Calculated properties

| Crystal | Symmetry | Case | Method | Remark | net magnetic moment μ [μB/atom] |
|---|---|---|---|---|---|
| Ca$_2$Co$_3$P | No. 166 | - | HSE06 | - | 0.4 |
| WMn$_3$Te$_8$ | No. 166 | - | optB88-vdW | - | 0.8 |
| Li3UO4 | P2/c | - | HSE06 | - | 0.1 |
| FeNiP | No. 189 | - | WC | - | 0.4 |
| MnP2Se2 | P-3m1 | - | rMS-RPBEl | - | 0.5 |
| FeCoGa | No. 194 | - | PBEsol | - | 1.1 |
| defect chalcopyrite CoGa$_2$S$_4$ | - | spins up-up-down | PBEsol+U | - | 0.1 |
| TaV$_3$O$_8$ | No. 148 | - | rev-vdW-DF2 | - | 0.3 |
| CsPrS$_2$ | No. 166 | - | HISS | - | 0.5 |
| RuRhFe$_2$P$_4$ | No. 6 | - | LAK | doubtful | 0.1 |
| RuPtAgAl | No. 216 | - | AM05 | - | 0.2 |
| PbMoF$_6$ | No. 149 | - | OFR2 | - | 0.2 |